{"formula": "YAgAl(10-10) surface", "sg": "P-62m, No. 189", "case": "thickness t = 18.6 Å", "xc": "vdW-DF3-opt2", "mean density of states in a window of roughly ±0.2 eV centred on EF [states/eV per atom]": 0.718}
{"formula": "W2IrRh", "case": "film, in (110) orientation,, ca. 8 Å thick, outermost rhodium exchanged for copper", "xc": "HSEsol", "calculated energy band gap [eV]": 0.00}
{"formula": "βII-Li2MnSiO4", "case": "neutral vacant oxygen site (Va_{O}) (site 1 of 3), supercell of 32 atoms", "xc": "HSE06 hybrid DFT", "remark": "doubtful: a label or description may not fit the structure that was computed", "mean outward relaxation of the nearest neighbours around the defect [Å]": -0.115}
{"formula": "CaTlI3", "sg": "P21/m", "xc": "r2SCAN+rVV10", "volume [A^3/atom]": 40.9}
{"formula": "La2Pd6Ga", "sg": "C2/m, No. 12", "xc": "r2SCAN meta-GGA", "formation enthalpy [eV/atom]": -0.85}
{"formula": "MgAl2SnO6", "sg": "R3, No. 146", "xc": "DFT (PBEsol)", "directionally averaged hole effective mass (harmonic mean) [m_e]": 1.769, "shear modulus (VRH average) [GPa]": 110.8, "Young's modulus (Voigt–Reuss–Hill average) [GPa]": 279.2, "C11 [GPa]": 374.2, "C12 [GPa]": 144.8, "C13 [GPa]": 100.7}
{"formula": "Mg3Sc3Pd2Au", "case": "film, in (10-10) orientation,, ca. 12 Å thick, in the ordered crystal's own setting, outermost Mg sites occupied by In", "xc": "r2SCAN meta-GGA", "work function [eV]": 3.75}
{"formula": "La2CuZn4Al3", "sg": "P-4m2, No. 115", "case": "cadmium replacing aluminum (Cd_{Al}) (4-fold site), Cd doping level: 16.7%", "xc": "HSE06 hybrid DFT", "mean density of states in a window of roughly ±0.4 eV centred on EF [states/eV per atom]": 0.424}
{"formula": "Ti2Mo2N3", "sg": "I4/mmm", "xc": "HSE06 hybrid DFT", "mean density of states in a window of roughly ±0.2 eV centred on EF [states/eV per atom]": 0.301}
{"formula": "Hf4TiN5(100) surface", "sg": "I4/m, No. 87", "case": "thickness t = 7.0 Å", "xc": "HSE06 hybrid DFT", "work function [eV]": 2.35}
{"formula": "Mg12PdIn3", "sg": "P4/mmm", "case": "Ca substituting for Mg (site 1 of 5), 8.33% Ca", "xc": "SCAN+rVV10", "mean density of states in a window of roughly ±0.4 eV centred on EF [states/eV per atom]": 0.402}
{"formula": "elpasolite Cs2NaLaCl6", "sg": "Fm-3m", "xc": "HSE06+D3(BJ)", "calculated widest DOS gap near the Fermi level EF [eV]": 6.904, "calculated HOMO-LUMO energy gap ΔEHL [eV]": 6.904}